Calculated properties

At the r2SCAN meta-GGA level, an O atom (bonded to 1 In, 1 Ga and 1 Zn; to 2 In, 1 Ga and 1 Zn without the defect; 3.11 Å from the defect) at two interstitial H from a split H2 (charge 0; as one H on metal and a hydroxyl; the metals nearest to either H are In at 1.7 Å, Zn at 2.4 Å, Zn at 2.4 Å, In at 2.8 Å and Zn at 3.4 Å) in low-density amorphous InGaZnO4 (4.75 g/cm³) (remark: not checked against measurements; a learned potential made the glass; the structure isn't a minimum in HSE06; with the core hole its sign may differ) shows an initial-state O 1s core-level binding energy shift relative to the O average in the defect-free film of 0.87 eV and an initial-state O 1s core-level binding energy shift relative to the same atom in the defect-free structure of 0.32 eV.